* amorphous Ge0.8Ti0.2O2 on Si: r2SCAN (remark: a learned potential made the glass; this method failed its lab check) insulator density 3.386 g/cm³, insulator's optical permittivity 2.764
* vertical ZrS3/SnS2 heterostructure of monolayers: r²SCAN+rVV10 with HSE06 band edges electron barrier from the lower sheet into the upper 0.287 eV
* Mn5Ge3(10-10) (P63/mcm) on BeSe(110) (F-43m): r²SCAN+rVV10 (remark: this method failed a lab check: work of separation) work of separation 0.55 J/m²
* TiO2(100) (P42/mnm) with a RuSi(100) (P213) overlayer: r²SCAN+rVV10 with HSE06 band edges valence offset (film less substrate) 2.69 eV, conduction offset (film less substrate) 0.02 eV